First-principles data

Q: What does PBEsol give for Sc2TiN2 (Immm)?
A: The resistivity at 300 K is 24 μΩ cm.

Task: estimate the r2SCAN result for RhCu₂Al (P4mm, tetragonal).
Answer: resistivity at 300 K 10 μΩ cm

Q: What does r2SCAN give for TaMoRu₃Co₃ (P4mm, tetragonal)?
A: The resistivity at 300 K is 16 μΩ cm.

Q: What does r2SCAN give for W₂Mo₂Ir₃Pt (Cmm2, orthorhombic)?
A: The resistivity at 300 K is 12 μΩ cm.

Q: What does r2SCAN give for tricopper antimonide (Cu₃Sb) (P6₃/mmc, hexagonal)?
A: The resistivity at 300 K is 18 μΩ cm.

Task: estimate the PBEsol result for Ti2Ru4RhAl3 (P4mm).
Answer: resistivity at 300 K 16 μΩ cm

Task: estimate the PBEsol result for palladium silicide (Pd₂Si) (P4/nmm, tetragonal) (remark: doubtful).
Answer: resistivity at 300 K 20 μΩ cm
When Pd2Si (P-62m) is measured, the resistivity is 30 μΩ cm (single crystal, high-purity bulk).

Q: What does PBEsol give for SrMgAgAl₂ (Imm2, orthorhombic) (in the unit cell of SrMgInAl₂)?
A: The resistivity at 300 K is 16 μΩ cm.

Q: What does PBEsol give for Zr₂CSn (R-3m, rhombohedral) (in the unit cell of Ti₂CSn)?
A: The resistivity at 300 K is 12 μΩ cm.

Q: What does PBEsol give for TaVB4 (P6/mmm) (1 + 1 superlattice) (remark: doubtful: two programs disagree under PBEsol)?
A: The resistivity at 300 K is 10 μΩ cm.

Task: estimate the r2SCAN result for Ti₄Al (I4/m, tetragonal) (remark: doubtful).
Answer: resistivity at 300 K 114 μΩ cm

Q: What does r2SCAN give for HfZrN₂ (R-3m, rhombohedral)?
A: The resistivity at 300 K is 19 μΩ cm.

Q: What does PBEsol give for Nb₃In (Cmmm, orthorhombic)?
A: The resistivity at 300 K is 26 μΩ cm.

Task: estimate the PBEsol result for Mg₂RuZn (Imm2, orthorhombic).
Answer: resistivity at 300 K 20 μΩ cm

Q: What does PBEsol give for Ni₂AgSn (Cmcm, orthorhombic)?
A: The resistivity at 300 K is 12 μΩ cm.

Task: estimate the r2SCAN result for PtAg (P-6m2, hexagonal).
Answer: resistivity at 300 K 4 μΩ cm